First-principles data

| Crystal | Symmetry | System | Functional | N(E) within ~0.2 eV of E_F [states/eV per atom] |
|---|---|---|---|---|
| Al₂CoHf | Cmcm, orthorhombic | (001) facet, film thickness 9.9 Å | HSE06 | 0.220 |